{"compound": "Nb2S", "space_group": "#12", "system": "(001) surface", "method": "r2SCAN+rVV10", "WF [eV]": 3.67}
{"compound": "Ti2SiC", "space_group": "P63/mmc", "system": "(10-12) surface", "method": "GGA-PBEsol", "WF [eV]": 3.42}
{"compound": "Mg2Cu3Si", "space_group": "P63/mmc", "system": "(21-30) surface", "method": "r2SCAN meta-GGA", "WF [eV]": 4.05}
{"compound": "PtCeSi2", "space_group": "#63", "system": "(111) surface", "method": "r2SCAN meta-GGA", "WF [eV]": 4.05}